Calculated properties

Ni2TeO6 (P312) by r2SCAN -> volume 12.0 Å³ per atom
Pt2SeBr2 (I-4m2) by HSE06 -> calculated band gap 1.89 eV
Cs3GeF7 (P4/mbm) by r2SCAN -> magnetic moment 0.00 μB per atom
BaCsSb (P4/nmm) by HSE06 -> calculated least direct gap 1.58 eV
HgHfCs2Po4 (I-42m) by r2SCAN+rVV10 -> density 7.61 g/cm³, cohesive energy 3.06 eV/atom
wurtzite MgS (P63mc) by a fit to the RPA's screening (on r2SCAN's bands) -> inverse range of the screening 1.19 Å⁻¹
AgRbF5 (P21) by r2SCAN+rVV10 -> density 4.43 g/cm³, energy above competing phases 16 meV/atom, cohesive energy 2.90 eV/atom
MgMnO4H2 (Fdd2) by PBE -> formation energy -1.69 eV per atom
BiAsI4Cl2 (P-1) by r2SCAN+D4 -> volume 37.9 Å³ per atom
Ga2NiY6 (Immm) by r2SCAN -> magnetic moment 0.00 μB per atom
Ba2Mg3As2Te2 (P2/m) by G0W0@r2SCAN (with r2SCAN's spin-orbit coupling added) -> calculated least direct gap by G0W0 with spin-orbit coupling 2.42 eV, calculated excess of the least direct gap over the band gap by G0W0 with spin-orbit coupling 0.00 eV
BeP2O4F4 (I4122) by HSE06 -> calculated least direct gap 8.25 eV
ScNi3Na4O8 (C2/m) by r2SCAN (remark: the magnetic order is undecided) -> largest atomic moment 0.86 μB, magnetisation 0.21 T, size of the spin polarisation at Fermi level 100 %, lead of parallel spins over the best other order 0.0 meV per magnetic atom
AuLuTe2 (C2/m) by r2SCAN+rVV10 -> density 7.48 g/cm³, cohesive energy 4.15 eV/atom
Bi3Al2Te3I2Br7 (Cm) by r2SCAN+D4 -> calculated excess of a free layer's least direct gap over its band gap 0.24 eV, depth of a free layer's highest filled level below the vacuum's 6.16 eV, step in the vacuum level across a free layer 3.03 eV, calculated excess of a free layer's band gap over the crystal's -1.01 eV, net moment of a free layer 0 μB per nm²
LiCN (I4mm) by r2SCAN -> calculated least direct gap 5.04 eV